Simulation summary

| crystal | functional | remark | energy required to form an Al vacancy [eV] | formation energy of the Al self-interstitial atom (SIA) [eV] |
|---|---|---|---|---|
| Al self-diffusion along the Σ3 (112)[1-10] symmetric tilt grain boundary in fcc Al | RPBE | the same calculation in r2SCAN missed its lab check | 0.51 | 0.75 |